Mn-segregated Cu(111)/3C-SiC(-1-1-1) coincidence interface, C-terminated, one solute atom per 0.72 nm², with SiC strained -1.4% and -1.4% to fit a 13:9 surface-cell match at 13.9° rotation; RPBE (remark: the same calculation in r2SCAN missed its lab check; an idealized interface, with no sites tried inside the SiC); Rice-Wang change in work of separation per solute atom, solute on the Cu fracture surface (negative if embrittling) 0.69 eV